DFT results

trigonal CoAl2 [P-3m1, No. 164], (11-20) surface plane, film thickness 4.1 Å by PBEsol -> net magnetization 0.32 Bohr magnetons per atom
orthorhombic Ru2CoCuAl2 [Cmmm, No. 65] by WC -> net magnetization 0.25 Bohr magnetons per atom
beta-iron monoboride [Pnma, No. 62], (001) surface plane, film thickness 7.9 Å by PBE -> net magnetization 0.91 Bohr magnetons per atom
monoclinic Fe2Co4Ni [C2/m, No. 12] by PBEsol -> net magnetization 1.73 Bohr magnetons per atom
monoclinic chromous fluoride [P2_1/c, No. 14], (010) surface plane, film thickness 11.6 Å by PBEsol+U -> net magnetization 1.33 Bohr magnetons per atom
B2 HfCo [Pm-3m], (110) surface, 11.1 Å film by PBEsol (remark: doubtful) -> net magnetization 0.00 Bohr magnetons per atom
marcasite iron ditelluride, (010) surface plane, film thickness 6.2 Å by PBEsol -> net magnetization 0.59 Bohr magnetons per atom
TiFeSb [F-43m], (110) surface, 10.4 Å film by PBEsol -> net magnetization 0.22 Bohr magnetons per atom
monoclinic nickel tungsten oxide [P2/c, No. 13], (001) surface plane, film thickness 9.8 Å by r²SCAN -> net magnetization 0.33 Bohr magnetons per atom
CuAl2-type iron distannide, (101) surface plane, film thickness 6.1 Å by r²SCAN (remark: not the ground state) -> net magnetization 0.78 Bohr magnetons per atom
hexagonal Pr2Ni2I [P6_3/mmc, No. 194] by HSEsol -> net magnetization 1.00 Bohr magnetons per atom
CaFe2P2, thin (101)-oriented layer, thickness ≈ 7 Å, As substituted for the outermost P by r²SCAN -> net magnetization 0.88 Bohr magnetons per atom
B20 MnSi [P213], (001) surface, 4.5 Å film by PBE -> net magnetization 1.11 Bohr magnetons per atom
trigonal Na2MnN2 [P-3m1, No. 164] by LDA -> net magnetization 0.48 Bohr magnetons per atom
cubic Eu4Se3S [Pm-3m, No. 221] by PBE -> net magnetization 3.50 Bohr magnetons per atom
rutile vanadium(IV) oxide [P4_2/mnm, No. 136], (001) surface plane, film thickness 4.2 Å by PBE+U -> net magnetization 0.33 Bohr magnetons per atom